Simulation summary

crystal & symmetry & system & functional & result \\
\hline
Th₅Ru₁₉P₁₂ (thorium ruthenium phosphide) & P6̄2m, No. 189 & - & DFT-r2SCAN & average volume per atom 15.3 Å³/atom \\
Mg2CdZn2Te5 & I-4m2 & Li on Mg's site & the study of a defect (r2SCAN+rVV10, against HSE06's band edges, with one trapped carrier's self-interaction removed) & dopant E_form (mid-gap Fermi level) 0.02 eV \\
CaZr₃N₄ (calcium zirconium nitride) & Pm3̄m, No. 221 & (100) facet & DFT-r2SCAN & surface energy γ 1.25 J m-2 \\
SrRh₂Si₉ (strontium rhodium silicide) & C2/c, No. 15 & - & DFT-r2SCAN & shear modulus μ 70.5 GPa; E-modulus 177 GPa \\